DFT results

| formula | case | method | remark | result |
|---|---|---|---|---|
| freestanding (100)-oriented antipolar Pbca Hf0.5Zr0.5O2 thin film with a thickness of 7 cation layers | indexed on a 10.0 × 5.2 × 5.1 Å cell, Hf and Zr in alternate planes, bare | r2SCAN+rVV10 | not checked against measurements | mean cation Bader charge Q_B in cation layer 1 from the higher-vacuum-level side 2.60 e; mean cation Bader charge Q_B in cation layer 2 from the higher-vacuum-level side 2.67 e; mean cation Bader charge Q_B in cation layer 3 from the higher-vacuum-level side 2.66 e; mean cation Bader charge Q_B in cation layer 4 from the higher-vacuum-level side 2.67 e; mean cation Bader charge Q_B in cation layer 5 from the higher-vacuum-level side 2.67 e; mean cation Bader charge Q_B in cation layer 6 from the higher-vacuum-level side 2.66 e |
| a free-standing (100) film of 8 cation layers cut from tetragonal (P42/nmc) HfO2 | indexed on a 3.6 × 3.6 × 5.2 Å cell, 2×1 cell, bare | r2SCAN+rVV10 | not checked against measurements; the film left that phase as it relaxed, and what it became depends on the search | cation Bader charge averaged over cation layer 1 on both sides (layer 1 = outermost) 2.60 e; cation Bader charge averaged over cation layer 2 on both sides (layer 1 = outermost) 2.63 e; cation Bader charge averaged over cation layer 3 on both sides (layer 1 = outermost) 2.64 e; cation Bader charge averaged over cation layer 4 on both sides (layer 1 = outermost) 2.65 e |
| a free-standing (010) film of 6 cation layers cut from polar orthorhombic (Pca21) ZrO2 | polar axis c, with 1 × (3 O replaced by 2 N) on each face per 27 Å² cell | r2SCAN+rVV10 | not checked against measurements | cation Bader charge averaged over cation layer 1 on both sides (layer 1 = outermost) 2.40 e; cation Bader charge averaged over cation layer 2 on both sides (layer 1 = outermost) 2.59 e; cation Bader charge averaged over cation layer 3 on both sides (layer 1 = outermost) 2.68 e |